{"formula": "orthorhombic Lu2InGaN4", "sg": "Amm2", "xc": "DFT (PBEsol)", "static dielectric constant": 11.9}
{"formula": "tetragonal Ca4BiTeSBr", "sg": "I-4m2", "xc": "DFT (PBEsol)", "remark": "doubtful", "static dielectric constant": 21.1}